cubic Y₂O₃ in Ia3̄, defect pair of Y-site Hf and Y-site Hf, charge 0, on the Y site with 6 O at 2.25 to 2.33 Å, atom: Hf with 5 O at 2.06 to 2.34 Å, part of the defect by PBEsol ΔSCF on r²SCAN geometries (remark: such values missed their lab check, which had only other elements; the frozen core may make Hf's shifts 10 to 20% too large) -> ΔE_B(Hf 4f) relative to Hf_Y (q = +1) -1.24 eV
amorphous Al₂O₃ capped with amorphous HfO₂, Hf atom (bonded to 5 O at 1.97 to 2.11 Å; 6.0 Å from the defect's centre; 0.8 Å into the amorphous HfO2 from the interface) at interstitial H (charge +1; 1.9 Å into the amorphous Al2O3 from the interface) in a stack by PBEsol ΔSCF on HSE06 geometries (remark: atoms' shifts narrowly missed their lab check; one small model of the interface; the frozen core made Hf's shifts 21% too large in test molecules) -> Hf 4f core-level shift with respect to the mean binding energy in the interior of a-HfO₂ without the defect 0.17 eV, ΔE_init(Hf 4f) relative to the mean binding energy inside defect-free a-HfO₂ -0.03 eV, Hf 4f final-state shift, referenced to the mean peak position in the interior of the pristine amorphous HfO₂ 0.20 eV
a-HfO₂/ML-MoS₂, Hf atom (bonded to 5 O at 1.93 to 2.36 Å and 1 S at 2.94 Å; 2.1 Å from the defect's centre; 1.4 Å into the amorphous HfO2 from the interface) at an O dangling bond (backed by two Hf) (charge 0; spin moment 1 μB; 1.2 Å into the amorphous HfO2 from the interface) in a stack by HSE06 ΔSCF on HSE06+D3(BJ) geometries (remark: atoms' shifts narrowly missed their lab check; one small model of the interface; the mean of any spin-split line; the frozen core made Hf's shifts 21% too large in test molecules) -> Hf 4f core-level shift with respect to the mean binding energy in the interior of a-HfO₂ without the defect -0.20 eV
amorphous HfO2 on amorphous InGaZn4O7, Hf atom (bonded to 5 O at 1.98 to 2.05 Å; 2.9 Å from the defect's centre; 1.2 Å into the amorphous HfO2 from the interface) at an O vacancy with added 2 H (charge +4; 1.0 Å into the amorphous InGaZn4O7 from the interface) in a stack by PBEsol ΔSCF on HSE06 geometries (remark: atoms' shifts narrowly missed their lab check; one small model of the interface; includes a wider rearrangement of the stack; the passivant doesn't stay bonded at the defect; the frozen core made Hf's shifts 21% too large in test molecules) -> change in the same atom's Hf 4f binding energy on introducing the defect 0.12 eV, initial-state component of the Hf 4f CLS vs. the same atom in the defect-free cell 0.05 eV, contribution of final-state screening to the hafnium 4f XPS shift compared with the same atom without the defect 0.07 eV
amorphous In₂O₃ capped with amorphous HfO₂, Hf atom (bonded to 6 O at 1.96 to 2.33 Å; 2.3 Å from the defect's centre; 0.6 Å into the amorphous HfO2 from the interface) at an O vacancy (charge 0; 1.3 Å into the amorphous In2O3 from the interface) in a stack by PBEsol ΔSCF on HSE06 geometries (remark: atoms' shifts narrowly missed their lab check; one small model of the interface; the frozen core made Hf's shifts 21% too large in test molecules) -> change in the same atom's Hf 4f binding energy on introducing the defect 0.00 eV, initial-state component of the Hf 4f CLS vs. the same atom in the defect-free cell 0.22 eV, contribution of final-state screening to the hafnium 4f XPS shift compared with the same atom without the defect -0.22 eV
Ge(001) with an overlayer of HfO₂, Hf atom (bonded to 7 O at 1.97 to 2.82 Å and 1 Cl at 3.03 Å; bonded to the added Cl; 2.0 Å into the amorphous HfO2 from the interface) at a Ge dangling bond (backed by three Ge) with added Cl (charge 0; 0.2 Å into the amorphous HfO2 from the interface) in a stack by PBEsol ΔSCF on HSE06 geometries (remark: atoms' shifts narrowly missed their lab check; one small model of the interface; includes a wider rearrangement of the stack; the frozen core made Hf's shifts 21% too large in test molecules) -> Hf 4f core-level shift with respect to the mean binding energy in the interior of a-HfO₂ without the defect 0.52 eV, ΔE_init(Hf 4f) relative to the mean binding energy inside defect-free a-HfO₂ 0.69 eV, Hf 4f final-state shift, referenced to the mean peak position in the interior of the pristine amorphous HfO₂ -0.17 eV
La-incorporated HfO₂/SiO₂ on Si(001), Hf atom (bonded to 6 O at 1.95 to 2.75 Å; 0.3 Å into the amorphous SiO2 from the SiO2/HfO2 interface nearest the channel's upper face) in a stack by r²SCAN ΔSCF on HSE06 geometries (remark: atoms' shifts narrowly missed their lab check; one small model of the interface; a final state kept from drawing electrons into an empty level; the frozen core made Hf's shifts 21% too large in test molecules; includes this model's interface dipole) -> hafnium 4f binding energy minus its average over the interior of the amorphous HfO₂ layer 0.41 eV
W(110)/m-HfO₂(010)/W(110) MIM structure with 5.6 added oxygen atoms per nm², Hf atom (bonded to 6 O at 2.02 to 2.34 Å and 1 C at 2.23 Å; bonded to the added C; 3.1 Å into the monoclinic HfO2(010) from the electrode's outer plane) at C on O's site (1.5 Å outside the electrode's outer plane) in a stack by LAK ΔSCF on r²SCAN geometries (remark: atoms' shifts narrowly missed their lab check; one small model of the interface; the shift's zero is unsure by a few tenths of an eV; the frozen core made Hf's shifts 21% too large in test molecules) -> Hf 4f core-level shift relative to the mean binding energy 3 to 5.5 Å from the metal in defect-free monoclinic HfO₂(010) -0.41 eV
m-phase HfO₂(010) film between TiN(001) contacts, Hf atom (bonded to 6 O at 2.00 to 2.36 Å and 1 N at 2.64 Å; 2.5 Å from the defect's centre; 2.8 Å into the monoclinic HfO2(010) from the electrode's outer plane) at an O vacancy (4.4 Å into the monoclinic HfO2(010) from the electrode's outer plane) in a stack by LAK ΔSCF on r²SCAN geometries (remark: atoms' shifts narrowly missed their lab check; one small model of the interface; the stack has a lower, rebuilt form; without the defect, a final state screened by an electron from the metal, up to 1 eV under the poorly screened one; a final state screened by an electron from the metal, up to 1 eV under the poorly screened one; the frozen core made Hf's shifts 21% too large in test molecules) -> change in the same atom's Hf 4f binding energy on introducing the defect -0.40 eV
monoclinic HfO2(001) between Ti3AlC(001) electrodes, Hf atom (bonded to 1 H at 2.01 Å and 5 O at 2.04 to 2.37 Å; bonded to the added H; 2.9 Å into the monoclinic HfO2(001) from the electrode's outer plane) at H on O's site (1.6 Å into the monoclinic HfO2(001) from the electrode's outer plane) in a stack by PBEsol ΔSCF on r²SCAN geometries (remark: atoms' shifts narrowly missed their lab check; one small model of the interface; the stack's own moments are left out; without the defect, a final state screened by an electron from the metal, up to 1 eV under the poorly screened one; a final state screened by an electron from the metal, up to 1 eV under the poorly screened one; the frozen core made Hf's shifts 21% too large in test molecules) -> change in the same atom's Hf 4f binding energy on introducing the defect -0.50 eV, initial-state component of the Hf 4f CLS vs. the same atom in the defect-free cell -0.06 eV, contribution of final-state screening to the hafnium 4f XPS shift compared with the same atom without the defect -0.44 eV
hexagonal La₂O₃ in P3̄m1, defect pair of La-site Hf and O-site N, charge 0, on the O site with 4 La at 2.37 to 2.45 Å, atom: Hf with 1 N at 1.96 Å and 3 O at 2.02 Å, part of the defect by HSE06 ΔSCF on r²SCAN geometries (remark: such values missed their lab check, which had only other elements; the frozen core may make Hf's shifts 10 to 20% too large) -> ΔE_B(Hf 4f) relative to Hf_La (q = +1) -0.71 eV
hafnon (HfSiO₄), defect pair of O-site F and a Hf vacancy defect, charge -1, atom: Hf with 7 O at 1.97 to 2.28 Å and 1 F at 2.43 Å, 2.4 Å from the defect by PBEsol ΔSCF on r²SCAN geometries (remark: such values missed their lab check, which had only other elements; the frozen core may make Hf's shifts 10 to 20% too large) -> Hf 4f core-level shift (CLS) referenced to the ideal bulk crystal -0.32 eV
beta-Si3N4 in P63/m, Hf on Si's site next to Hf on Si's site, charge 0, atom: Hf with 5 N at 1.98 to 2.87 Å, part of the defect by r²SCAN ΔSCF (remark: such values missed their lab check, which had only other elements; the frozen core may make Hf's shifts 10 to 20% too large) -> ΔE_B(Hf 4f) relative to Hf_Si (q = 0) -0.04 eV, initial-state contribution to the Hf 4f core-level shift relative to substitutional Hf on the Si site in charge state 0 -0.01 eV, final-state relaxation contribution to the Hf 4f BE shift (reference: Hf on the Si sublattice at charge 0) -0.03 eV
orthorhombic Hf₀.₅Zr₀.₅O₂(100) film on an amorphous SiO₂ substrate, Hf atom (bonded to 6 O at 2.04 to 2.21 Å; 2.1 Å from the defect's centre; 4.0 Å into the orthorhombic Hf0.5Zr0.5O2 from the interface) at an O vacancy (charge 0; 4.5 Å into the orthorhombic Hf0.5Zr0.5O2 from the interface) in a stack by PBEsol ΔSCF on HSE06 geometries (remark: atoms' shifts narrowly missed their lab check; one small model of the interface; the alloy is an ordered stand-in; the frozen core made Hf's shifts 21% too large in test molecules) -> change in the same atom's Hf 4f binding energy on introducing the defect -0.46 eV, initial-state component of the Hf 4f CLS vs. the same atom in the defect-free cell -0.06 eV, contribution of final-state screening to the hafnium 4f XPS shift compared with the same atom without the defect -0.40 eV